Simulation summary

Crystal & Symmetry & Functional & G_VRH [GPa] & Polycrystalline Young's modulus (Hill) [GPa] & Second-order elastic constant C11 [GPa] & Second-order elastic constant C12 [GPa] & Second-order elastic constant C13 [GPa] & Second-order elastic constant C33 [GPa] \\
\hline
Mn2IrRh2PtAl2 & P-4m2 & SevenNet-0 (machine-learned potential) & 20.10 & 58.40 & 258.0 & 155.0 & 205.4 & 214.6 \\